V_O near the a-ZrO2/a-Al2O3 interface, 5.6 Å into the a-ZrO2 layer from interface 2, bonded to 3 Zr, E_F at E_V(a-ZrO2), reference: O2 molecules; DFT (r2SCAN) (remark: one site in one model; a nearby site is lower; a lower state of another sort isn't counted; not checked against measurements); formation energy of the +1 charge state: 3.25 eV